DFT results

O-site Cl dopant in a-InGaZnO<sub>4</sub>, oxygen position formerly bound to gallium (1.82 Å), zinc (2.01 Å) and indium (2.11 Å) | HISS (remark: a learned potential made the glass; not checked against measurements; one site in one model) | Fermi level, counted upwards from the conduction band minimum, at which the ion takes two electrons and parts into a neutral O vacancy and a distant ion (charge +1): 0.07 eV